DFT results

Calculations on neutral v(B) in rhombohedral Ga₄BP₅ (R3m) (40-atom cell) with PBEsol+D3 (remark: doubtful: the moment doesn't fit the electron count, so bands are partly filled on this k-mesh) yield a total spin magnetic moment of the cell of 0.555 Bohr magnetons and a highest spin magnetic moment among all atomic sites of 0.048 Bohr magnetons.
With r²SCAN, we obtain for the (100) facet of tetragonal yttrium scandium antimonide (YScSb) (P4/nmm) (4.3 Å film) a γ_surf of 1.21 J/m2.
Calculations on neutral v(Cd) (site 1 of 4) in tetragonal ordered Cd₀.₆₂₅Hg₀.₃₇₅Te (P-4) (32-atom cell, from the pure elements) with DFT-LDA (remark: doubtful: it includes the strain energy of another functional's geometry) yield an energy of formation of 2.44 eV.
With GGA-PBEsol, we obtain for Pd substituting for Co in Co2AlSi2 (P-3m1) (1 in 12) a DOS near EF (about ±0.4 eV) of 0.288 states/eV per atom.
Calculations on the (100) facet of orthorhombic gold gallium selenide (AuGaSe₂) (Pna2₁) (10.1 Å film) with DFT-LDA yield an EA of 4.91 eV.
With HSE, we obtain for a (100) surface slab of Pd-Cu compound PdCu₃ (about 7 Å thick, with Zn for the outermost Cu) a DOS near EF (about ±0.2 eV) of 0.392 states/eV per atom.
With rev-vdW-DF2, we obtain for Ru substituting for Zr in ZrSe3 (P21/m) (1 in 8) (remark: doubtful: it includes the strain energy of another functional's geometry) a substitution energy of 4.81 eV.
With r²SCAN, we obtain for the (100) facet of tetragonal yttrium platinum arsenide (YPt₃As) (I4mm) (4.0 Å film) a γ_surf of 1.27 J/m2.
Calculations on the (010) facet of monoclinic zirconium cobalt germanide (Zr₂CoGe) (P2₁/m) (11.2 Å film) with r²SCAN yield a WF of 3.75 eV.
With HSE12s, we obtain for Cu substituting for Si in Co2ZrSi2 (I4/mmm) (1 in 10) a DOS near EF (about ±0.4 eV) of 0.294 states/eV per atom.
With rVV10, we obtain for a freestanding sheet of orthorhombic WSSe (Pnma) (3 layers) (remark: doubtful) an average electron effective mass of 0.60 m₀.
Calculations on the (110) facet of tetragonal Mn-Fe-Al compound Mn₂FeAl₃ (P4/mmm) (4.0 Å film) with r²SCAN yield a WF of 4.59 eV.
Calculations on orthorhombic V-Zn-Pt compound VZnPt₇ (Imm2) with GGA-PBEsol yield a DOS near EF (about ±0.4 eV) of 0.754 states/eV per atom and a mixing energy relative to VZn₈ and VPt₈ in the I4/mmm structure of -107.2 meV atom⁻¹.
With GGA-PBEsol, we obtain for the (10-10) facet of hexagonal potassium hafnium hydride (K₂HfH₆) (P-62m) (5.4 Å film) an EA of 0.70 eV.
With HISS, we obtain for the (110) facet of orthorhombic Pt-Pd-Zn compound Pt₄Pd₅Zn (Pmmm) (9.0 Å film) a computed band-gap energy of 0.00 eV.
Measurements on UIrSn (P-62m) find a = 7.375, c = 4.01 Å (Fe2P type, X-ray diffraction). Calculations on hexagonal U-Ir-Sn compound UIrSn (P-62m) with GGA-PBEsol yield a cell parameter a of 7.259 Å and a c of 4.025 Å.